Simulation summary

## Ga$_{2}$Sn$_{5}$ZrO$_{2}$ (#38)
DFT (LDA) results
remark: doubtful: it includes the strain energy of another functional's geometry
E$_{f}$: -0.6 eV per atom

## Pt$_{3}$Pd$_{3}$V$_{2}$ (#69)
DFT-PBEsol results
E$_{f}$: -0.4 eV per atom

## Sn$_{4}$Au$_{3}$ (#12)
DFT-r2SCAN results
E$_{f}$: -0.1 eV per atom

## Pd$_{12}$Mn$_{3}$Ta (#123)
DFT-PBEsol results
E$_{f}$: -0.3 eV per atom

## HfNi6Al (Amm2)
DFT-PBEsol results
E$_{f}$: -0.5 eV per atom

## BeMnS2 (I-42d)
DFT-PBEsol results
E$_{f}$: -0.8 eV per atom

## PdGeSi (#129)
DFT-r2SCAN results
E$_{f}$: -0.1 eV per atom

## SnCs$_{2}$O$_{2}$ (#2)
DFT-r2SCAN results
E$_{f}$: -1.5 eV per atom

## GaIn$_{4}$B$_{2}$Sb$_{7}$ (#44)
r²SCAN+rVV10 results
remark: doubtful: it includes the strain energy of another functional's geometry
E$_{f}$: 0.1 eV per atom

## Al5P4As (R-3m)
DFT-HSE06 results
E$_{f}$: -0.4 eV per atom

## Al$_{5}$Ga$_{2}$As$_{4}$Sb$_{3}$ (#160)
DFT-PBEsol results
E$_{f}$: -0.2 eV per atom

## SnSc$_{2}$MgO$_{6}$ (#164)
MS2 results
remark: doubtful: it includes the strain energy of another functional's geometry
E$_{f}$: -2.7 eV per atom